[r2SCAN meta-GGA] monoclinic HfO2, La atom occupying a Hf lattice site complexed with an O vacancy, charge +1, on the O site with 3 Hf at 2.04 to 2.14 Å (remark: such values missed their lab check): initial-state O 1s binding-energy shift from the perfect crystal (one atom 2.3 Å from the defect's centre) = 0.11 eV, initial-state O 1s binding-energy shift from the perfect crystal (one atom 2.5 Å from the defect's centre, the lower in value of 2 sorts there) = -0.18 eV, initial-state O 1s binding-energy shift from the perfect crystal (one atom 2.5 Å from the defect's centre, the higher in value of 2 sorts there) = 0.67 eV, initial-state O 1s binding-energy shift from the perfect crystal (mean over 2 atoms 2.6 Å from the defect's centre) = 0.00 eV, initial-state O 1s binding-energy shift from the perfect crystal (one atom 3.0 Å from the defect's centre, the 3rd highest in value of 3 sorts there) = 0.31 eV, initial-state O 1s binding-energy shift from the perfect crystal (one atom 3.0 Å from the defect's centre, the 2nd highest in value of 3 sorts there) = 0.51 eV
[r2SCAN meta-GGA] α-quartz SiO2 (P3221), C on Si's site next to Ge on Si's site, charge 0 (remark: such values missed their lab check): initial-state O 1s binding-energy shift from the perfect crystal (one atom 4.3 Å from the defect's centre) = 0.10 eV, initial-state Si 2p binding-energy shift from the perfect crystal (one atom 4.4 Å from the defect's centre) = 0.07 eV
[r2SCAN meta-GGA] monoclinic ZrO2, Ga atom occupying a Zr lattice site complexed with an O vacancy, charge -1, on the O site with 3 Zr at 2.05 to 2.16 Å (remark: such values missed their lab check): initial-state O 1s binding-energy shift from the perfect crystal (one atom 2.3 Å from the defect's centre) = -0.16 eV, initial-state O 1s binding-energy shift from the perfect crystal (one atom 2.4 Å from the defect's centre, the lower in value of 2 sorts there) = -0.37 eV, initial-state O 1s binding-energy shift from the perfect crystal (one atom 2.4 Å from the defect's centre, the higher in value of 2 sorts there) = -0.17 eV, initial-state O 1s binding-energy shift from the perfect crystal (one atom 2.7 Å from the defect's centre) = 0.04 eV, initial-state O 1s binding-energy shift from the perfect crystal (one atom 2.9 Å from the defect's centre) = -0.51 eV, initial-state O 1s binding-energy shift from the perfect crystal (one atom 3.0 Å from the defect's centre, the lower in value of 2 sorts there) = 0.00 eV
[r2SCAN meta-GGA] α-Al2O3 (R-3c), Cl atom occupying an O lattice site complexed with an O vacancy, charge +1 (remark: such values missed their lab check): initial-state O 1s binding-energy shift from the perfect crystal (one atom 2.2 Å from the defect's centre) = 0.44 eV, initial-state O 1s binding-energy shift from the perfect crystal (one atom 2.3 Å from the defect's centre) = 0.65 eV, initial-state O 1s binding-energy shift from the perfect crystal (one atom 2.4 Å from the defect's centre) = 0.59 eV, initial-state O 1s binding-energy shift from the perfect crystal (one atom 3.0 Å from the defect's centre) = 0.70 eV, initial-state O 1s binding-energy shift from the perfect crystal (one atom 3.1 Å from the defect's centre) = -0.28 eV, initial-state O 1s binding-energy shift from the perfect crystal (one atom 3.4 Å from the defect's centre) = 0.64 eV
[r2SCAN meta-GGA] bixbyite In2O3, Ga atom occupying an In lattice site complexed with an In vacancy, charge -3, on the In site with 6 O at 2.18 Å and the In site with 6 O at 2.13 to 2.23 Å (remark: such values missed their lab check): initial-state O 1s binding-energy shift from the perfect crystal (one atom 1.2 Å from the defect's centre) = -1.84 eV, initial-state O 1s binding-energy shift from the perfect crystal (mean over 2 atoms 2.5 Å from the defect's centre) = -0.94 eV, initial-state O 1s binding-energy shift from the perfect crystal (one atom 2.9 Å from the defect's centre) = -1.86 eV, initial-state O 1s binding-energy shift from the perfect crystal (one atom 3.1 Å from the defect's centre, the lower in value of 2 sorts there) = -1.85 eV, initial-state O 1s binding-energy shift from the perfect crystal (one atom 3.1 Å from the defect's centre, the higher in value of 2 sorts there) = -1.16 eV, initial-state O 1s binding-energy shift from the perfect crystal (one atom 3.2 Å from the defect's centre) = -1.84 eV
[r2SCAN meta-GGA] InGaZnO4 (P2/m), Al on Ga's site next to Al on Zn's site, Ga and Zn ordered in rows, charge +1 (remark: such values missed their lab check): initial-state O 1s binding-energy shift from the perfect crystal (one atom 2.7 Å from the defect's centre) = 0.81 eV, initial-state O 1s binding-energy shift from the perfect crystal (one atom 3.3 Å from the defect's centre, the lower in value of 2 sorts there) = 0.03 eV, initial-state O 1s binding-energy shift from the perfect crystal (one atom 3.3 Å from the defect's centre, the higher in value of 2 sorts there) = 0.57 eV, initial-state O 1s binding-energy shift from the perfect crystal (one atom 3.5 Å from the defect's centre) = 0.53 eV, initial-state O 1s binding-energy shift from the perfect crystal (one atom 3.6 Å from the defect's centre) = 0.50 eV
[r2SCAN meta-GGA] HfZrO4 (Pc), Al on Zr's site next to a vacancy of O, polar orthorhombic phase, Hf and Zr in alternate (001) planes, charge +1, on the O site with 2 Zr at 2.04 to 2.16 Å and 1 Hf at 2.13 Å (remark: such values missed their lab check): initial-state O 1s binding-energy shift from the perfect crystal (one atom 1.8 Å from the defect's centre) = 0.33 eV, initial-state O 1s binding-energy shift from the perfect crystal (one atom 2.2 Å from the defect's centre) = -0.04 eV, initial-state O 1s binding-energy shift from the perfect crystal (one atom 2.4 Å from the defect's centre) = -0.11 eV, initial-state O 1s binding-energy shift from the perfect crystal (one atom 2.6 Å from the defect's centre) = -0.16 eV, initial-state O 1s binding-energy shift from the perfect crystal (one atom 2.7 Å from the defect's centre) = -0.43 eV, initial-state O 1s binding-energy shift from the perfect crystal (one atom 2.8 Å from the defect's centre) = 0.34 eV
[r2SCAN meta-GGA] monoclinic Ga2O3, F atom occupying an O lattice site, charge +1, on the O site with 3 Ga at 1.84 to 1.94 Å (remark: such values missed their lab check): initial-state O 1s binding-energy shift from the perfect crystal (one atom 3.1 Å from the defect's centre) = 0.47 eV
[r2SCAN meta-GGA] Si2N2O (Cmc2_1), C atom occupying a N lattice site, charge +1 (remark: such values missed their lab check): initial-state O 1s binding-energy shift from the perfect crystal (one atom 2.7 Å from the defect's centre) = 0.98 eV, initial-state N 1s binding-energy shift from the perfect crystal (one atom 2.8 Å from the defect's centre, the 4th highest in value of 4 sorts there) = 0.60 eV, initial-state N 1s binding-energy shift from the perfect crystal (one atom 2.8 Å from the defect's centre, the 3rd highest in value of 4 sorts there) = 0.68 eV, initial-state N 1s binding-energy shift from the perfect crystal (one atom 2.8 Å from the defect's centre, the 2nd highest in value of 4 sorts there) = 1.06 eV, initial-state N 1s binding-energy shift from the perfect crystal (one atom 2.8 Å from the defect's centre, the highest in value of 4 sorts there) = 1.19 eV, initial-state O 1s binding-energy shift from the perfect crystal (one atom 2.8 Å from the defect's centre, the lower in value of 2 sorts there) = 0.86 eV
[r2SCAN meta-GGA] alpha-SnO, O vacancy complexed with a Sn vacancy, charge 0 (remark: such values missed their lab check): initial-state O 1s binding-energy shift from the perfect crystal (one atom 2.4 Å from the defect's centre, the lower in value of 2 sorts there) = -0.40 eV, initial-state O 1s binding-energy shift from the perfect crystal (one atom 2.4 Å from the defect's centre, the higher in value of 2 sorts there) = -0.34 eV, initial-state O 1s binding-energy shift from the perfect crystal (one atom 3.1 Å from the defect's centre, the lower in value of 2 sorts there) = -0.54 eV, initial-state O 1s binding-energy shift from the perfect crystal (mean over 2 atoms 3.1 Å from the defect's centre, the higher in value of 2 sorts there) = 0.04 eV, initial-state O 1s binding-energy shift from the perfect crystal (one atom 4.8 Å from the defect's centre) = 0.24 eV, initial-state O 1s binding-energy shift from the perfect crystal (one atom 5.1 Å from the defect's centre) = -0.21 eV
[r2SCAN meta-GGA] tetragonal GeO2, As atom occupying a Ge lattice site complexed with an O vacancy, charge +1 (remark: such values missed their lab check): initial-state O 1s binding-energy shift from the perfect crystal (one atom 2.1 Å from the defect's centre) = 0.30 eV, initial-state O 1s binding-energy shift from the perfect crystal (mean over 2 atoms 2.2 Å from the defect's centre) = 0.21 eV, initial-state O 1s binding-energy shift from the perfect crystal (one atom 2.3 Å from the defect's centre) = 0.36 eV, initial-state Ge 2p binding-energy shift from the perfect crystal (one atom 2.4 Å from the defect's centre) = 0.71 eV, initial-state Ge 2p binding-energy shift from the perfect crystal (one atom 2.7 Å from the defect's centre) = 0.67 eV, initial-state O 1s binding-energy shift from the perfect crystal (mean over 3 atoms 2.8 Å from the defect's centre) = 0.60 eV